Computed values

SiSn in P63mc, #186, (0001) in-plane biaxial strain of -1.5%, no out-of-plane cell relaxation; DSH; calculated lowest direct bandgap 1.129 eV
Cd3MgSeTe3 in Pmm2, #25; PET-MAD-S 1.6 (machine-learned potential); bulk modulus K 39 GPa
ZnSiAs2 in Pna21, #33; r2SCAN; maximum zone-centre phonon frequency ω_max of the modelled cell 407.9 cm-1
ZnCdAlGa3O8 in P-1; HSE06+BSE; BSE refractive index at 589 nm 2.017
AlGaSc2N4 in P3m1, #156; PET-OMAD-S (machine-learned potential); bulk modulus K 159 GPa
Zr2CuN in R3m, #160; PET-OMat-S (machine-learned potential); minimum optical phonon frequency ω_min at the Γ point (imaginary modes negative) 120.1 cm-1
CdBeSe2 in Pmn21, #31; HISS+SOC; calculated lowest direct bandgap 2.824 eV
LuLa2O3 in P-3m1, #164; MACE-MPA-0 (machine-learned potential); E_form -3.0 eV per atom
GaBP2 in P3m1, -1.5% biaxial strain in the (0001) plane; revTPSS; V/N 15 A^3/atom
SrHfNb2O8 in C2/m; PBEsol; V/N 17 A^3/atom
full-Heusler Co2FeGe, uniaxial strain ∥ [110]: +2.4%; HSE06; minimum optical phonon frequency ω_min at the Γ point (imaginary modes negative) 184.9 cm-1
Ba4HfGe3O12 in P4/mmm; r2SCAN; modulus of rigidity (Hill average) 115.1 GPa; modulus of elasticity (Hill average) 281.7 GPa; Voigt-Reuss-Hill Poisson ratio ν_VRH 0.224; polycrystalline longitudinal sound velocity 6.567 km/s; transverse sound velocity vt of the polycrystalline aggregate 3.918 km/s